trigonal TiTa2SiC4 (P3m1) / DFT (LDA) / theoretical bandgap energy: 0.00 eV
tetragonal Ti2ZrMoO8 (P422), pressure: 3 GPa / DFT (r2SCAN) / lattice constant a: 4.982 Å / length of lattice vector c: 4.865 Å / density: 5.650 g/cc / average distance from each atom to its closest neighbor: 1.932 Å / shortest bond length from O to its first coordination sphere: 1.887 Å / longest O bond length in the first coordination shell: 1.887 Å
triclinic C6H8O4 (P1), pressure: 4 GPa / r²SCAN+D4 (remark: doubtful) / electron band mass: 2.37 m_0
Cs2PbF6 (Fm-3m) / DFT-PBEsol / Hill-averaged Poisson ratio: 0.328 / vL (polycrystal): 1.988 km/s / transverse sound velocity vt of the polycrystalline aggregate: 1.006 km/s / Debye temperature from elastic constants: 120.1 K